- Si(100)-(2×1), with one H on each dimer atom, after replacing 6.8 H per nm² by I, removal of one surface atom as SiI4(g), 1.18 nm² cell: r2SCAN+rVV10 (remark: not checked against measurements; an upper bound) removal energy (at the easiest site found, with any ligands taken from the surface) 6.06 eV